Computed values

[r²SCAN+rVV10] bismuth copper oxide (BiCu3O4) (Ibam): atomic volume = 13 Å3/atom
[r2SCAN] Mn4Al9 (P63/mmc): mass per unit volume = 4.02 g/cm3, cohesion energy = 3.66 eV atom⁻¹, density of states at the Fermi level = 0.46 per eV per atom
[r²SCAN+rVV10] GeSe2 (Pna2_1): magnetization M = 0.0 Bohr magnetons per atom
[r2SCAN] sodium barium iridium oxide (NaBa2IrO6) (Fm-3m), (110) facet: work function Φ = 4.8 eV